At the DFT (r2SCAN) level, Na2MnZr2S6 (C2/m) shows an electron effective mass for density of states calculations of 1.7 m0, a Nc at 300 K of 5.7e+19 per cm³, an energy separation to the next conduction band of the same spin of 0.00 eV, an effective hole mass of 4.7 m0, a density of states effective mass of holes of 6.0 m0 and a valence-band effective DOS at 300 K of 3.6e+20 per cm³.
According to r2SCAN+U+rVV10, WTeCl9 (P-1) has an electron effective mass for density of states calculations of 5.2 m0, a Nc at 300 K of 3e+20 per cm³, an energy separation to the next conduction band of the same spin of 0.00 eV, an energy separation to the opposite-spin conduction band minimum of 0.51 eV, an effective hole mass of 4.2 m0 and a density of states effective mass of holes of 2.1 m0.